Simulation summary

iPrOH adsorbed on amorphous SiO2 with 2.1 OSiMe3 and 2.1 OH per nm², coverage 0.69 per nm², intact by RPBE-D3//r2SCAN+rVV10 (remark: not checked against measurements; distant slab atoms move, so it may depend on the cell's size; one small patch, and a learned potential made the glass; the surface is metastable, as it has a lower form) → adsorption energy E_ads (negative = exothermic) -0.73 eV